Calculated properties

Task: estimate the r²SCAN+rVV10 result for Si(100) (Fd-3m) grown on Cu2SiS3(010) (Cc).
Answer: separation work 1.10 J m-2, shortest interatomic distance across the interface 2.22 Å and interface dipole barrier -0.185 eV

Task: estimate the r²SCAN+rVV10 result for CdS(10-10) (P63mc) grown on SrF2(111) (Fm-3m).
Answer: separation work 0.563 J m-2, shortest interatomic distance across the interface 2.33 Å and interface dipole barrier 0.928 eV

Q: What does r²SCAN+rVV10 give for MgI2(0001) (P-3m1) grown on SnF3(111) (Fm-3m)?
A: The separation work is 0.136 J m-2, the shortest interatomic distance across the interface is 3.35 Å and the interface dipole barrier is -0.231 eV.

Q: What does r²SCAN+rVV10 give for TaSi2(0001) (P6422) grown on SnF4(001) (I4/mmm) (remark: this method failed a lab check: work of separation)?
A: The separation work is 1.33 J m-2.

Q: What does r²SCAN+rVV10 give for P63/mmc Ho(0001) on P63mc GaN(10-10) (remark: this method failed a lab check: work of separation)?
A: The separation work is 3.31 J m-2.

Task: estimate the r²SCAN+rVV10 result for HfO2(001) (P42/nmc) grown on Si(100) (Fd-3m).
Answer: separation work 1.22 J m-2, shortest interatomic distance across the interface 1.73 Å and interface dipole barrier -0.574 eV

Task: estimate the r²SCAN+rVV10 result for Cr(110) on Al2O3(0001) (corundum type) (remark: this method failed a lab check: a work of adhesion's change between two substrates).
Answer: ideal work of separation (W_sep) 1.47 J m-2, adhesion work (no more than twice the surface energy of the metal) 1.47 J m-2 and Young's contact angle 122 deg
In the lab, Cr on Al2O3 shows a work of adhesion of 2.02 J/m² (single crystal, (0001) face, liquid metal).

Q: What does r²SCAN+rVV10 give for BaO(100) (Fm-3m) grown on AuBr(001) (P42/ncm)?
A: The separation work is 0.330 J m-2, the shortest interatomic distance across the interface is 3.14 Å and the interface dipole barrier is -1.00 eV.

Task: estimate the r²SCAN+rVV10 result for Cs(110) (Im-3m) grown on MgAu(111) (Pm-3m), lattice match 3.
Answer: separation work 0.876 J m-2, shortest interatomic distance across the interface 3.45 Å and ΔΦ (Cs relative to MgAu) -2.23 eV

Task: estimate the r²SCAN+rVV10 result for RbCl(100) (Fm-3m) grown on SrZnO2(101) (Pnma).
Answer: separation work 0.475 J m-2, shortest interatomic distance across the interface 2.46 Å and interface dipole barrier -0.194 eV

Task: estimate the r²SCAN+rVV10 result for Fm-3m KCl(100) on Pa-3 RuTe2(100).
Answer: separation work 0.248 J m-2, shortest interatomic distance across the interface 3.50 Å and interface dipole barrier -0.467 eV

Q: What does r²SCAN+rVV10 give for KF(100) (Fm-3m) grown on ZnCN2(110) (I-42d)?
A: The separation work is 0.328 J m-2, the shortest interatomic distance across the interface is 1.97 Å and the interface dipole barrier is -0.893 eV.